Calculated properties

r2SCAN+rVV10 run on chalcopyrite SnBeP2 (116) finished: surface energy = 1.22 J/m²
r²SCAN run on Y2Zr3Si4 (P41212), (100) surface finished: surface energy = 1.77 J/m²
r²SCAN run on TcHfB2 (210) (Pnma) finished: surface energy = 2.81 J/m²
r²SCAN run on hcp Hf (10-10) (P63/mmc) finished: surface energy = 2.07 J/m²
r²SCAN run on Cu3PSe3S (110) (Cm) finished: surface energy = 0.34 J/m²
r2SCAN+rVV10 run on Ba3Sb2S7 (110) (C2/c) finished: surface energy = 0.46 J/m²
r2SCAN+D4 run on As2Te2S (0001) (R-3m) finished: surface energy = 0.14 J/m²
r²SCAN run on YPb2SbO6 (111) (C2/c) finished: surface energy = 0.80 J/m²
r²SCAN run on Au3Mg5Ba (131) (Cmcm) finished: surface energy = 0.78 J/m²
r²SCAN run on Sn3PbO8 (031) (Immm) (remark: may be polar) finished: surface energy = 1.39 J/m²
r²SCAN run on Hf3InN (Pm-3m), (211) surface finished: surface energy = 1.67 J/m²
r2SCAN+rVV10 run on CrB-type AlZr (112) (Cmcm) finished: surface energy = 2.08 J/m²
r²SCAN run on ZnSc2S4 (Fd-3m), (100) surface finished: surface energy = 0.60 J/m²
r2SCAN+rVV10 run on Sn5SbTe4 (001) (I4/mmm) finished: surface energy = 0.32 J/m²
r²SCAN run on ZnPdTm (10-10) (P-62m) finished: surface energy = 1.36 J/m²
r2SCAN+rVV10 run on Hg5Te4Se (11-26) (R3m) finished: surface energy = 0.32 J/m²
r²SCAN run on GaPO4 (112) (I-4) finished: surface energy = 0.99 J/m²
r²SCAN run on Ag3Mg5 (411) (I4/mcm) finished: surface energy = 0.94 J/m²
r²SCAN run on Hf2MnIr (Fm-3m), (311) surface, no spin finished: surface energy = 2.71 J/m²
r²SCAN run on GeO2 (Fdd2), (100) surface finished: surface energy = 0.85 J/m²
r²SCAN run on Ba5Nb4O15 (P-3m1), (0001) surface finished: surface energy = 0.66 J/m²
r²SCAN run on VSrSe3 (011) (P21) (remark: perhaps lowered by a distortion) finished: surface energy = 0.27 J/m²
r²SCAN run on Ta2Ca2O7 (100) (Fd-3m) finished: surface energy = 1.66 J/m²
r²SCAN run on Ga8NiSc2 (100) (P4/mmm), no spin finished: surface energy = 1.11 J/m²